With PBEsol, we obtain for the (11-20) Li4Cu2AgAl surface (R-3m) (8.5 Å film) a work function Φ of 3.1 eV.
Calculations on LaSn2Pb (P4/mmm) with rev-vdW-DF2 yield a formation energy from the elements of -0.5 eV atom⁻¹.
With WC, we obtain for Ge2Bi2Te5 (Cm) (remark: doubtful: the gap is so narrow that the bands may be inverted) an average electron effective mass of 0.15 mₑ.
Calculations on Ta3Nb3P2N4 (P1) with PBEsol yield an atomic volume of 12 Å3/atom.
With HSE06@PBE, we obtain for the (11-20) GaAlP2 surface (P3m1) (5.8 Å film) an electron affinity of 4.3 eV.
Calculations on the (001) indium metal surface (I4/mmm) (6.9 Å film) with PBE yield a surface energy γ of 0.4 J/m². In experiments on In (I4/mmm), the mean surface energy is 0.674 J/m² (high temperature, near melting point).
With HSE06@PBE, we obtain for the (11-20) surface of InGaN2 (R3m) (6.8 Å film) an electron affinity of 4.5 eV.
With PBEsol, we obtain for a neutral interstitial H atom (H_{i}) in corundum-type chromium sesquioxide (40-atom cell) a cell spin magnetic moment of 1 μ_B and a largest atomic spin magnetic moment of 2.418 μ_B.
Calculations on the (110) Ru2ZnSi surface (P4/mmm) (4.1 Å film) with PBEsol yield a D(E) averaged from about 0.2 eV below to about 0.2 eV above EF of 1.386 states/eV per atom.
Calculations on a Nb-for-Hf substitution (Nb_{Hf}) in HfTaS3Se (P3m1) (1 in 4) with LDA yield a D(E) averaged from about 0.4 eV below to about 0.4 eV above EF of 0.397 states/eV per atom.
With revPBE, we obtain for a sheet of Al4InGaTe3Se3 an electron affinity of 3.3 eV.
Calculations on the (100) Mo3B2 surface (P4/mbm) (9.0 Å film) with PBE yield a work function Φ of 4.4 eV.
With PET-OMAD-S (machine-learned potential), we obtain for a Sn-for-Si substitution (Sn_{Si}) in B2 ruthenium monosilicide (1 in 16) a substitution energy E_sub of 2.1 eV.
With PBE, we obtain for the (11-20) surface of Li2ClI (R-3m) (4.0 Å film) a surface energy γ of 0.1 J/m².
With PW91, we obtain for Li3Ag5 (P3m1) a D(E) averaged from about 0.4 eV below to about 0.4 eV above EF of 0.316 states/eV per atom.
With PBEsol, we obtain for Ti3MoCo8 (P-4m2) a D(E) averaged from about 0.4 eV below to about 0.4 eV above EF of 1.508 states/eV per atom, a spin polarisation near the Fermi level of -8.81 % and a largest atomic spin magnetic moment of 0.376 μ_B.